Calculated properties

GGA-PBEsol gives ordered Sc0.8In0.2N (space group No. 166) (+1.6% (0001) biaxial strain) an energy relative to the unstrained cell of 8.358 meV/atom and a mean in-plane stress, positive in tension of 7.199 GPa. MS2 gives Co9NbTaTi (space group No. 99) a volume of 11 Å³ per atom. GGA-PBE gives Pb2S2TeZn (space group No. 107) (at 1.5 gigapascals) a volume of 28 Å³ per atom. GGA-PBEsol gives w-BN (space group P63mc) (+1% uniaxial strain along [0001]) a mean transverse strain of -0.054 %.